Simulation summary

* SrMg2Al2 in I4/mmm: r2SCAN worst-axis ρ0λ 16.9 ×10⁻¹⁶ Ω m²
* Ba6MgIn2 in C2/m: r2SCAN worst-axis ρ0λ 123 ×10⁻¹⁶ Ω m², transport spin polarization 75 %
* Cu8GaAl2 in C2/m: r2SCAN worst-axis ρ0λ 9.65 ×10⁻¹⁶ Ω m²
* Y2Ta3Ge4 in P21/c: r2SCAN worst-axis ρ0λ 30.6 ×10⁻¹⁶ Ω m²
* MnFeRhAl in P-4m2: r2SCAN worst-axis ρ0λ 37.2 ×10⁻¹⁶ Ω m², transport spin polarization 34 %
* ordered Ba0.5Sr0.5Mg in Cm: r2SCAN worst-axis ρ0λ 27.6 ×10⁻¹⁶ Ω m²
* Cr5Te6Se2 in C2/m: r2SCAN worst-axis ρ0λ 49.1 ×10⁻¹⁶ Ω m², transport spin polarization 41 %
* YAl6 in P4/nbm: r2SCAN worst-axis ρ0λ 39.8 ×10⁻¹⁶ Ω m²
* CoNi2PdAl4 in R-3m: r2SCAN worst-axis ρ0λ 20.4 ×10⁻¹⁶ Ω m²
* Sr3Pt2P3 in Cmcm: r2SCAN worst-axis ρ0λ 139 ×10⁻¹⁶ Ω m²
* Sr2Ni4Ga3Si in P-4m2: r2SCAN worst-axis ρ0λ 30.3 ×10⁻¹⁶ Ω m²
* BaCoRuAs2 in I-4m2: r2SCAN worst-axis ρ0λ 41.0 ×10⁻¹⁶ Ω m²